GeBiSbTe4 in P21/m, #11 / rev-vdW-DF2 / ΔHf -0.15 eV atom⁻¹
PtIrSi2 in Pmn21, #31 / DFT-LDA / ΔHf -0.79 eV atom⁻¹
YCu2Er in Fm-3m / r2SCAN meta-GGA / ΔHf -0.35 eV atom⁻¹
Zn2SnGeN4 in Pc / MACE-MPA-0+D3(BJ) (machine-learned potential) / ΔHf -0.19 eV atom⁻¹
Cs3Mg3Br7Cl2 in C2/m / revTPSS (remark: doubtful: it includes the strain energy of another functional's geometry) / ΔHf -1.85 eV atom⁻¹
ordered Al4.5In1.5S7 in Pm, #6 / r2SCAN meta-GGA (remark: doubtful: it includes the strain energy of another functional's geometry) / ΔHf -0.90 eV atom⁻¹
In2Ag2Li in R-3m, #166 / DFT-LDA (remark: doubtful: it includes the strain energy of another functional's geometry) / ΔHf -0.15 eV atom⁻¹
B4N3P in R-3m / PBE+D3(BJ) / ΔHf -0.71 eV atom⁻¹